According to PBEsol, GaAl₆As₇ (space group R3m) has an elastic constant C13 of 37.22 GPa, an elastic constant C33 of 141.0 GPa, an elastic constant C44 of 35.32 GPa, a Poisson's ratio (Hill average) of 0.265, a Vickers hardness (empirical estimate) of 6.050 GPa and a longitudinal speed of sound in a polycrystal of 5.646 km/s.
According to PBEsol, Ga5AlP4As2 (space group P3m1) has an elastic constant C13 of 30.94 GPa, an elastic constant C33 of 171.9 GPa, an elastic constant C44 of 40.35 GPa, a Poisson's ratio (Hill average) of 0.238, a Vickers hardness (empirical estimate) of 7.021 GPa and a longitudinal speed of sound in a polycrystal of 5.652 km/s.